According to PBEsol, the (10-10) surface of Sc6Zr2Ag (P-62m) (14.6 Å film) has a density of electronic states g(E) within roughly 0.2 eV on either side of the Fermi level of 1.461 states/eV per atom.
According to PET-OMat-S+D3(BJ) (machine-learned potential), the (100) face of Sn<sub>2</sub>Pt<sub>2</sub>NbSc (Pmn2<sub>1</sub>, orthorhombic) (4.4 Å thick film) has a surface formation energy of 1.85 J m⁻².